HN(CH3)2 adsorbed on Si/Ti-terminated Ti5Si3(0001) by RPBE//rev-vdW-DF2 (remark: the same calculation in rev-vdW-DF2 missed its lab check; the program warned about an electronic state) → ΔE_ads (negative for stable adsorption) -0.68 eV, formation energy (gas-phase references: CH₄, NH₃, H₂) 1.51 eV
SiCl₃OH adsorbed on Si-terminated t-WSi₂(112) by rev-vdW-DF2 (remark: this method missed its lab check) → ΔE_ads (negative for stable adsorption) -0.54 eV, ΔEf [H₂O(g)/SiH₄(g)/HCl(g)/H₂(g) reference] -3.82 eV
RuO4 adsorbed on Ru(0001) precovered with 11.8 H per nm², 1.02 nm² cell by r²SCAN+rVV10//rev-vdW-DF2 (remark: the same calculation in rev-vdW-DF2 missed its lab check on clean surfaces; it may split as it lands) → ΔE_ads (negative for stable adsorption) -4.12 eV
CH₂NH adspecies on the Si termination of CoSi₂(111) by optB88-vdW//rev-vdW-DF2 (remark: the same calculation in rev-vdW-DF2 missed its lab check) → ΔE_ads (negative for stable adsorption) -1.58 eV, formation energy (gas-phase references: CH₄, NH₃, H₂) 0.76 eV
Zr(NMe2)4 adsorbed on Si0.5Ge0.5(100), with OH on each dimer's Si and H on its Ge, on alternate sides of the row, intact molecule, surface coverage 0.82 nm^-2 by r²SCAN+rVV10 (remark: not checked against measurements; one random arrangement of the alloy; at best metastable, as a reacted form is lower in r2SCAN+rVV10) → binding energy to the surface (negative if bound) -1.25 eV
SiH2(NMe2)2 adsorbed on Si(100)-(2×1), with one Cl on each dimer atom, coverage 0.85 per nm², intact by ωB97M-V//r²SCAN+rVV10 (remark: not checked against measurements) → binding energy to the surface (negative if bound) -0.48 eV
CO₂ adsorbed on hydroxylated hexagonal La₂O₃(0001) with 10.0 OH per nm², intact molecule, surface coverage 0.83 nm^-2 by HSE06-D3//r²SCAN+rVV10 (remark: not checked against measurements; one of several forms of this termination; the surface is metastable, as it has a lower form; a bond of the surface opens) → binding energy to the surface (negative if bound) -1.56 eV
H₂O on α-cristobalite SiO₂(101) with 4.9 single silanols per nm², intact molecule, surface coverage 0.61 nm^-2 by ωB97M-V//r²SCAN+rVV10 (remark: the same calculation in r2SCAN+rVV10 missed its lab check) → binding energy to the surface (negative if bound) -0.68 eV